Simulation summary

CoHfZr metallic glass (atomic ratio Co:Hf:Zr = 71:20:9) was studied in r²SCAN (remark: a learned potential made the glass; this method failed its lab check), where its lattice component of the thermal conductivity at 300 K equals 0.58 W/m-K.
Within r²SCAN, NiHfAl metallic glass (atomic ratio Ni:Hf:Al = 71:15:14) (remark: a learned potential made the glass; some cells are partly ordered; this method failed its lab check) is found to have a lattice component of the thermal conductivity at 300 K of 0.67 W/m-K.
Within r²SCAN, FeCrP metallic glass (atomic ratio Fe:Cr:P = 70:9:21) (remark: a learned potential made the glass; this method failed its lab check) is found to have a lattice component of the thermal conductivity at 300 K of 0.84 W/m-K.
Within r²SCAN, FeTaP metallic glass (atomic ratio Fe:Ta:P = 78:10:12) (remark: a learned potential made the glass; this method failed its lab check) is found to have a lattice component of the thermal conductivity at 300 K of 0.72 W/m-K.
Within r²SCAN, amorphous Co64Ta20Hf16 (remark: a learned potential made the glass; this method failed its lab check) is found to have a lattice component of the thermal conductivity at 300 K of 0.52 W/m-K.
Within r²SCAN, amorphous Fe54Co34Ta12 (remark: a learned potential made the glass; this method failed its lab check) is found to have a lattice component of the thermal conductivity at 300 K of 0.75 W/m-K.
FeCoB metallic glass (atomic ratio Fe:Co:B = 78:12:10) was studied in r²SCAN (remark: a learned potential made the glass; this method failed its lab check), where its lattice component of the thermal conductivity at 300 K equals 0.95 W/m-K.
Within r²SCAN, amorphous Co55P25Zr15B5 (remark: a learned potential made the glass; this method failed its lab check) is found to have a lattice component of the thermal conductivity at 300 K of 0.68 W/m-K.
CoTaB metallic glass (atomic ratio Co:Ta:B = 77:5:18) was studied in r²SCAN (remark: a learned potential made the glass; this method failed its lab check), where its lattice component of the thermal conductivity at 300 K equals 0.84 W/m-K.
Within r²SCAN, TaCoAlSi metallic glass (atomic ratio Ta:Co:Al:Si = 61:22:9:8) (remark: a learned potential made the glass; some cells are partly ordered; this method failed its lab check) is found to have a lattice component of the thermal conductivity at 300 K of 0.46 W/m-K.
Within r²SCAN, Fe3CoB metallic glass (remark: a learned potential made the glass; this method failed its lab check) is found to have a lattice component of the thermal conductivity at 300 K of 0.94 W/m-K.
Within r²SCAN, FeZrB metallic glass (atomic ratio Fe:Zr:B = 76:8:16) (remark: a learned potential made the glass; this method failed its lab check) is found to have a lattice component of the thermal conductivity at 300 K of 0.80 W/m-K.
a-CoSiB (atomic ratio Co:Si:B = 56:9:35) was studied in r²SCAN (remark: a learned potential made the glass; this method failed its lab check), where its lattice component of the thermal conductivity at 300 K equals 0.86 W/m-K.
CoCuNbTiZr metallic glass (atomic ratio Co:Cu:Nb:Ti:Zr = 25:18.8:18.8:18.8:18.8) was studied in r²SCAN (remark: a learned potential made the glass; this method failed its lab check), where its lattice component of the thermal conductivity at 300 K equals 0.71 W/m-K.
FeCoZr metallic glass (atomic ratio Fe:Co:Zr = 54:34:12) was studied in r²SCAN (remark: a learned potential made the glass; some cells are partly ordered; this method failed its lab check), where its lattice component of the thermal conductivity at 300 K equals 0.88 W/m-K.
CoTaMoC metallic glass (atomic ratio Co:Ta:Mo:C = 78:11:5:6) was studied in r²SCAN (remark: a learned potential made the glass; this method failed its lab check), where its lattice component of the thermal conductivity at 300 K equals 0.74 W/m-K.
Within r²SCAN, a-NiN (atomic ratio Ni:N = 72:28) (remark: a learned potential made the glass; this method failed its lab check) is found to have a lattice component of the thermal conductivity at 300 K of 0.69 W/m-K.
FeCoBP metallic glass (atomic ratio Fe:Co:B:P = 39:25:16:20) was studied in r²SCAN (remark: a learned potential made the glass; this method failed its lab check), where its lattice component of the thermal conductivity at 300 K equals 0.76 W/m-K.
Within r²SCAN, FeSiB metallic glass (atomic ratio Fe:Si:B = 73:5:22) (remark: a learned potential made the glass; this method failed its lab check) is found to have a lattice component of the thermal conductivity at 300 K of 0.89 W/m-K.
Within r²SCAN, a-FeBP (atomic ratio Fe:B:P = 56:35:9) (remark: a learned potential made the glass; this method failed its lab check) is found to have a lattice component of the thermal conductivity at 300 K of 0.71 W/m-K.
Within r²SCAN, NiCoSi metallic glass (atomic ratio Ni:Co:Si = 56:29:15) (remark: a learned potential made the glass; some cells are partly ordered; this method failed its lab check) is found to have a lattice component of the thermal conductivity at 300 K of 0.95 W/m-K.
Within r²SCAN, CoFeSiB metallic glass (atomic ratio Co:Fe:Si:B = 60:19:5:16) (remark: a learned potential made the glass; this method failed its lab check) is found to have a lattice component of the thermal conductivity at 300 K of 0.94 W/m-K.
CoFeB metallic glass (atomic ratio Co:Fe:B = 55:31:14) was studied in r²SCAN (remark: a learned potential made the glass; this method failed its lab check), where its lattice component of the thermal conductivity at 300 K equals 0.98 W/m-K.
CoTiB metallic glass (atomic ratio Co:Ti:B = 75:14:11) was studied in r²SCAN (remark: a learned potential made the glass; this method failed its lab check), where its lattice component of the thermal conductivity at 300 K equals 0.95 W/m-K.